Fm-3m Pt(100) on Pm-3m CoAl(100), fit 3 was studied in r2SCAN+rVV10, where its ideal work of separation (W_sep) equals 6.75 J m-2, its shortest interfacial contact distance equals 2.54 Å and its contact potential difference (CPD) equals 1.76 eV.
Within r2SCAN+rVV10, Ir3Si(110) with a Sn(110) overlayer is found to have an ideal work of separation (W_sep) of 3.67 J m-2, a shortest interfacial contact distance of 2.58 Å and a contact potential difference (CPD) of -0.784 eV.
Fm-3m PtIn2(111) on C2/m TaAs2(100) was studied in r2SCAN+rVV10, where its ideal work of separation (W_sep) equals 1.60 J m-2, its shortest interfacial contact distance equals 2.66 Å and its contact potential difference (CPD) equals -0.719 eV.
Within r2SCAN+rVV10, InGaO3(0001) with a MgRh2O4(111) overlayer is found to have an ideal work of separation (W_sep) of 2.17 J m-2, a shortest interfacial contact distance of 1.93 Å and an interfacial dipole shift of -2.22 eV.